Calculated properties

CaGe in Cmcm
functional: r²SCAN
modulus of rigidity: 38 GPa
Young's modulus (Y): 92 GPa

triclinic Li₉Mn₁₀O₂₀ in P1̄
functional: r²SCAN+U
modulus of rigidity: 64 GPa
Young's modulus (Y): 159 GPa

orthorhombic Nd₂ThSi₄ in Immm
functional: r²SCAN
modulus of rigidity: 57 GPa
Young's modulus (Y): 142 GPa

C38-type manganese aluminum germanide
functional: r²SCAN
modulus of rigidity: 72 GPa
Young's modulus (Y): 177 GPa

Ni4As3SeS4 in R3
functional: r²SCAN
modulus of rigidity: 61 GPa
Young's modulus (Y): 153 GPa

trigonal MgNi₂F₆ in P3̄1m
functional: r²SCAN+U
modulus of rigidity: 51 GPa
Young's modulus (Y): 131 GPa

orthorhombic SrPdSb in Pnma
functional: GGA-PBEsol
modulus of rigidity: 35 GPa
Young's modulus (Y): 90 GPa

orthorhombic Ca₃Mo₂O₇ in Cmc2₁
functional: r²SCAN
modulus of rigidity: 67 GPa
Young's modulus (Y): 177 GPa

orthorhombic NaLi₂AsO₄ in Pmn2₁
functional: r²SCAN
modulus of rigidity: 33 GPa
Young's modulus (Y): 84 GPa

tetragonal HfNi₂Al₅ in I4/mmm
functional: r²SCAN
modulus of rigidity: 95 GPa
Young's modulus (Y): 230 GPa

V2CAs in P63/mmc
functional: r²SCAN
modulus of rigidity: 130 GPa
Young's modulus (Y): 326 GPa

orthorhombic Zr₅Mn in Cmmm
functional: r²SCAN
modulus of rigidity: 47 GPa
Young's modulus (Y): 122 GPa

orthorhombic Ga₂AlN₃ in Imm2
functional: r²SCAN
modulus of rigidity: 119 GPa
Young's modulus (Y): 297 GPa

rhombohedral MgIrF₆ in R3̄
functional: r²SCAN
modulus of rigidity: 29 GPa
Young's modulus (Y): 66 GPa

Ti₃ZnC₂ MAX phase
functional: r²SCAN
modulus of rigidity: 102 GPa
Young's modulus (Y): 250 GPa

tetragonal Ba₄BiAsO in I4mm
functional: r²SCAN+rVV10
modulus of rigidity: 20 GPa
Young's modulus (Y): 51 GPa

tetragonal CuCd₂InSe₄ in I4̄2m
functional: r²SCAN
modulus of rigidity: 19 GPa
Young's modulus (Y): 50 GPa

Zr2CoCuSn2 in P3m1
functional: r²SCAN
modulus of rigidity: 69 GPa
Young's modulus (Y): 173 GPa

hexagonal ZrCrAs in P6̄2m
functional: r²SCAN
modulus of rigidity: 69 GPa
Young's modulus (Y): 173 GPa

rhombohedral AsTe₃ in R3̄m
functional: r²SCAN+rVV10
modulus of rigidity: 9 GPa
Young's modulus (Y): 27 GPa

O3-potassium chromium disulfide
functional: r²SCAN+rVV10
modulus of rigidity: 41 GPa
Young's modulus (Y): 101 GPa

rhombohedral RbBaBr₃ in R3c
functional: r²SCAN+rVV10
modulus of rigidity: 4 GPa
Young's modulus (Y): 10 GPa

ThSi in Cmcm, no spin
functional: r²SCAN
modulus of rigidity: 31.3 GPa
Young's modulus (Y): 85.2 GPa

SmMnO3 in Pnma
functional: r²SCAN
modulus of rigidity: 76 GPa
Young's modulus (Y): 198 GPa